First-principles data

| crystal | space group | method | density of electronic states g(E) within roughly 0.4 eV on either side of the Fermi level [states/eV per atom] |
|---|---|---|---|
| ordered PtGe<sub>0.25</sub>Si<sub>0.75</sub> | Pm | DFT (LDA) | 0.263 |